First-principles data

At the PBEsol level, ScTi$_{14}$FeC$_{15}$H [I$\bar{4}$m2] shows a density of 4.99 g/cm³, an energy above competing phases of 81 meV/atom and a states at Fermi level of 0.26 per eV per atom. According to HSE06+D3, PO (phosphorus monoxide) [P$\bar{1}$] has a bulk modulus in HSE06 of 33 GPa, a shear modulus in HSE06 of 16 GPa and a Young's modulus in HSE06 of 42 GPa. According to r2SCAN, TiAg5Hg [Pmma] has a volume of 17.8 Å³ per atom. According to r2SCAN+DMFT at 600 K with a fixed double counting, CuNi$_{2}$Li$_{6}$N$_{3}$ [P$\bar{3}$m1] (double counting: fixed, bands: r2scan, kelvin: 600) has a magnetic ions' share of the states at the poorer edge of the gap by DMFT, taken as 0 if there is no gap or a wide band sets it of 0.00 %.